First-principles data

Fe2VTe4 [C2/m] by r²SCAN -> second-order elastic constant C11 21.3 GPa, second-order elastic constant C12 13.4 GPa, second-order elastic constant C13 17.2 GPa, second-order elastic constant C22 68.3 GPa, second-order elastic constant C23 26.2 GPa, second-order elastic constant C33 50.9 GPa
CaY2Se3 [P-3m1] by r²SCAN -> second-order elastic constant C11 113 GPa, second-order elastic constant C12 46.0 GPa, second-order elastic constant C13 50.5 GPa, second-order elastic constant C33 109 GPa, second-order elastic constant C44 56.1 GPa, second-order elastic constant C14 24.5 GPa
Ca2Ni15Zn2 [R-3m] by r²SCAN -> second-order elastic constant C11 243 GPa, second-order elastic constant C12 102 GPa, second-order elastic constant C13 89.1 GPa, second-order elastic constant C33 283 GPa, second-order elastic constant C44 63.0 GPa, second-order elastic constant C14 -3.1 GPa
YPtZn11 [No. 12] by r²SCAN -> second-order elastic constant C11 144 GPa, second-order elastic constant C12 78.8 GPa, second-order elastic constant C13 77.7 GPa, second-order elastic constant C22 158 GPa, second-order elastic constant C23 81.9 GPa, second-order elastic constant C33 160 GPa
Ba6Rh2Pd [No. 162] by r²SCAN -> second-order elastic constant C11 34.7 GPa, second-order elastic constant C12 17.6 GPa, second-order elastic constant C13 13.7 GPa, second-order elastic constant C33 32.0 GPa, second-order elastic constant C44 8.0 GPa, second-order elastic constant C15 -0.4 GPa
SbSe [No. 44] by r²SCAN+rVV10 -> second-order elastic constant C44 2.4 GPa, second-order elastic constant C55 46.1 GPa, second-order elastic constant C66 3.1 GPa
ZrCoGa2 [No. 63] by r²SCAN -> second-order elastic constant C44 87.3 GPa, second-order elastic constant C55 133 GPa, second-order elastic constant C66 57.5 GPa
Na2Ni(C5O5)2·6H2O [No. 2] by r²SCAN+U+rVV10 -> second-order elastic constant C24 22.7 GPa, second-order elastic constant C25 0.3 GPa, second-order elastic constant C26 8.6 GPa, second-order elastic constant C34 1.8 GPa, second-order elastic constant C35 -6.2 GPa, second-order elastic constant C36 4.8 GPa